First-principles data

formula & case & method & remark & result \\
\hline
substrate-free ZrO$_2$ film with a thickness of 5 cation layers, cut parallel to the (111) plane of the polar Pca21 crystal & polar axis c, with 1 × (F⁻ added on the positive face and O replaced by F on the negative face) per 46 Å² cell & r2SCAN+rVV10 & not checked against measurements; the k-mesh can miss a band edge & electron affinity of the P+ face measured from the bulk E$_C$ 3.15 eV; EA (bulk band edge, negative polar face) 2.80 eV \\
substrate-free HfO$_2$ film with a thickness of 8 cation layers, cut parallel to the (100) plane of the polar Pca21 crystal & polar axis c, with 2 × (O replaced by 2 F) on each face per 25 Å² cell & r2SCAN+rVV10 & not checked against measurements; the k-mesh can miss a band edge & mean electron affinity χ of the two faces, referenced to the bulk conduction band minimum 4.47 eV \\
unsupported (100) nanosheet comprising 6 cationic layers of orthorhombic Pbcn-Hf$_{0.5}$Zr$_{0.5}$O$_2$ & indexed on a 4.9 × 5.7 × 5.2 Å cell, Hf and Zr in alternate planes, in-plane lattice relaxed, with areas as cut, bare & one-shot HSE06 on r2SCAN+rVV10 orbitals and geometries & not checked against measurements; the k-mesh can miss a band edge & mean electron affinity χ of the two faces, referenced to the bulk conduction band minimum 2.49 eV \\